Computed values

Calculations on an N atom (in C8H24N4Ta; bonded to 2 C and Ta, and to Zn of the surface) of the adsorbed product of the step O-H* + Ta(NMe2)5 → O-Ta(NMe2)4* + HNMe2 on hydroxylated wurtzite ZnO(0001), with 5.6 bridging OH per nm² (coverage 0.92 per nm²) with HSE06 ΔSCF on r²SCAN+rVV10 geometries (remark: not checked against measurements; the slab has an unscreened polarization field; the product may have lower forms) yield a N 1s core-level shift referenced to N with 2 C neighbours and one Ta neighbour in Ta(NMe2)5 vapour, averaged over 5 such atoms of -2.02 eV.